| formula | system | functional | remark | harmonic wavenumber of the lowest mode in the band [cm-1] | highest harmonic normal-mode frequency within the band [cm-1] |
|---|---|---|---|---|---|
| NH2/NH-terminated β-Si3N4(0001) (6.0 NH2 nm⁻², 6.0 NH nm⁻²) | band of the rock of CH3 bonded to O (4 modes per cell) at the reacting site after the step N-H* + SiPh(OMe)3 → N-SiPh(OMe)2* + MeOH, computational cell 1.5 nm² in area | r²SCAN+rVV10 | such values missed their lab check in r2SCAN+rVV10; the product may have lower forms | 1172 | 1199 |